Computed values

Q: What does DFT-HSE06 give for the (110) surface of Ba8Pt3Pd2 (space group C2/m) (7.6 Å film) (remark: doubtful: the differences between the cells may be largely numerical noise or rounding)?
A: The vacuum work function is 2.25 eV.

Task: estimate the DFT-HSE06 result for the (101) surface of Sr2PdGa10 (space group I4/mmm) (8.6 Å film).
Answer: vacuum work function 3.98 eV